| crystal | symmetry | system | functional | remark | result |
|---|---|---|---|---|---|
| TiNbGe₂ | Cmmm, no. 65 | (010) surface, 4.7 Å thick layer | DFT-PBE | - | density of states within about 0.2 eV of the Fermi level 0.675 states/eV per atom |
| IrPtGeSi | P2₁/m, no. 11 | (010) surface, 5.4 Å thick layer | DFT (LDA) | - | density of states within about 0.2 eV of the Fermi level 0.485 states/eV per atom |
| Li2AuGa | F-43m | (110) surface, 6.5 Å film | WC | - | density of states within about 0.2 eV of the Fermi level 0.359 states/eV per atom |
| MnP-type NiSi | - | (001) surface, 11.2 Å thick layer | revPBE | - | density of states within about 0.2 eV of the Fermi level 0.411 states/eV per atom |
| NbC | P6₃/mmc, no. 194 | - | DFT-PBE | - | density of states within about 0.2 eV of the Fermi level 0.231 states/eV per atom |
| HfTiC2 | P4/mmm | - | DFT-PBE | - | density of states within about 0.2 eV of the Fermi level 0.149 states/eV per atom |
| antifluorite Mg2Sn | Fm-3m | - | PBEsol+D3(BJ) | doubtful | density of states within about 0.2 eV of the Fermi level 0.080 states/eV per atom |
| hcp Co | - | (0001) surface, 15.8 Å thick layer | DFT-PBE | - | density of states within about 0.2 eV of the Fermi level 0.825 states/eV per atom; spin polarisation near the Fermi level -63.91 %; largest spin moment on one atom 1.795 μB |
| PtSeTe | P3m1, no. 156 | (112̄0) surface, 5.9 Å thick layer | PW91 | - | density of states within about 0.2 eV of the Fermi level 0.314 states/eV per atom |
| L12 ScAl₃ | Pm3̄m, no. 221 | (111) surface, 9.4 Å thick layer | DFT-r2SCAN | doubtful | density of states within about 0.2 eV of the Fermi level 0.441 states/eV per atom |
| CuSe₂ | Pnnm, no. 58 | (010) surface, 12.5 Å thick layer | DFT-PBE | - | density of states within about 0.2 eV of the Fermi level 0.525 states/eV per atom |
| TaMoAs2I2 | Cm | sheet, 2 layers | DFT (LDA) | - | density of states within about 0.2 eV of the Fermi level 0.419 states/eV per atom |